First-principles data

NbZnF6 (Cmmm, no. 65) / r2SCAN / ρ 4.28 g/cm³ / energy above the convex hull of competing phases 78 meV atom⁻¹ / cohesive energy 4.59 eV per atom
GaCoMn2 (P4/mmm, no. 123) / r2SCAN / ρ 7.62 g/cm³ / energy above the convex hull of competing phases 22 meV atom⁻¹ / cohesive energy 3.76 eV per atom / DOS at EF 0.41 per eV per atom
Ti3N (Cmmm, no. 65) / r2SCAN / ρ 4.78 g/cm³ / energy above the convex hull of competing phases 19 meV atom⁻¹ / cohesive energy 5.78 eV per atom / DOS at EF 0.53 per eV per atom
VCrCoCaSe6 (P1, no. 1) / r2SCAN / ρ 5.24 g/cm³ / energy above the convex hull of competing phases 87 meV atom⁻¹ / cohesive energy 3.96 eV per atom / DOS at EF 0.30 per eV per atom
Al2Fe3Mg (P-3m1, no. 164) / r2SCAN / ρ 4.93 g/cm³ / energy above the convex hull of competing phases 162 meV atom⁻¹ / cohesive energy 3.85 eV per atom / DOS at EF 0.46 per eV per atom
SnFeBa (P4/nmm, no. 129) / r2SCAN / ρ 5.83 g/cm³ / energy above the convex hull of competing phases 331 meV atom⁻¹ / cohesive energy 3.55 eV per atom / DOS at EF 0.17 per eV per atom
SnAuMnNbSi (Cmc21, no. 36) / r2SCAN / ρ 8.97 g/cm³ / energy above the convex hull of competing phases 170 meV atom⁻¹ / cohesive energy 4.45 eV per atom / DOS at EF 0.26 per eV per atom
TaZrN3 (R-3, no. 148) / r2SCAN / ρ 8.56 g/cm³ / cohesive energy 7.07 eV per atom
FeLiSe2 (Cm, no. 8) / r²SCAN+rVV10 / ρ 4.04 g/cm³ / energy above the convex hull of competing phases 38 meV atom⁻¹ / cohesive energy 3.72 eV per atom
titanium nitride fluoride (P21/c, no. 14), without spin polarization / r2SCAN / ρ 3.65 g/cm³ / cohesive energy 5.91 eV per atom
Ga2ZnSiN4 (Cmc21, no. 36) / r2SCAN / ρ 5.55 g/cm³ / energy above the convex hull of competing phases 31 meV atom⁻¹ / cohesive energy 4.65 eV per atom
NbFe2Sb (Pmn21, no. 31), without spin polarization / r²SCAN+rVV10 / ρ 9.34 g/cm³ / cohesive energy 4.48 eV per atom / DOS at EF 0.468 per eV per atom
V2SrO4Se2 (P-1, no. 2) / r²SCAN+U / ρ 4.20 g/cm³ / DOS at EF 0.06 per eV per atom
InMg3N3 (P42/nmc, no. 137) / r2SCAN / ρ 4.09 g/cm³ / energy above the convex hull of competing phases 71 meV atom⁻¹ / cohesive energy 3.74 eV per atom
VCr3Rb3CsCl12 (R-3, no. 148) / r²SCAN+rVV10 / ρ 3.45 g/cm³ / cohesive energy 3.65 eV per atom
Pt2SeO5 (P-1, no. 2) / r²SCAN+rVV10 / ρ 8.35 g/cm³ / energy above the convex hull of competing phases 122 meV atom⁻¹ / cohesive energy 4.22 eV per atom